crystal	space group	system	theory	remark	result	expt.
hexagonal SrLa	#187	(112̄0) surface plane, slab thickness = 15.4 Å	optB88-vdW	doubtful: it includes the strain energy of another functional's geometry	surface energy 0.85 J/m2	-
Mn8Ru4SiGe3	P-43m	-	vdW-DF	doubtful: it includes the strain energy of another functional's geometry	formation energy -0.08 eV/atom	-
orthorhombic Hg₂Zn₃S₄Se	#44	-	r2SCAN+D4	-	calculated band gap 0.96 eV	-
tetragonal Cd₂ZnTe₃	#119	(100) surface plane, slab thickness = 4.5 Å	PBEsol	-	surface energy 0.25 J/m2	-
monoclinic TiMo₃Te₈	#6	2D sheet, 1L	LDA	-	density of states within about 0.2 eV of the Fermi level 0.438 states/eV per atom	-
tetragonal InAl₃P₄	#121	-	PBEsol	-	lattice constant a 5.568 Å; lattice constant c 11.12 Å; density 3.080 g/cm³; mean distance to the nearest neighbour 2.387 Å; mean distance from P to its 4 nearest neighbours 2.412 Å	-
rock-salt zirconium nitride	-	(001) surface plane, slab thickness = 15.9 Å	r2SCAN	doubtful	work function 2.07 eV	ZrN (Fm-3m): work function = 3.9 eV
monoclinic AlIn₃Ga₂Te₄S₄	#6	-	PET-OMat-S (machine-learned potential)	-	formation energy -0.37 eV/atom	-